First-principles data

Calculations on potassium silver yttrium bromide (KAg2YBr6) (R3, rhombohedral) with r²SCAN+rVV10 yield a d_NN(Y–Br) of 2.80 Å, a d_NN(Ag–Br) of 2.83 Å and a d_NN(K–Br) of 3.14 Å.
Calculations on Sc2Ru3Zn (R-3m) with r²SCAN yield a shear modulus of elasticity of 50.9 GPa, a Young's modulus E of 138 GPa, a Poisson's ratio (μ) of 0.36, a crystal density of 7.82 g/cm^3, a B of 163 GPa and a universal anisotropy of 0.94.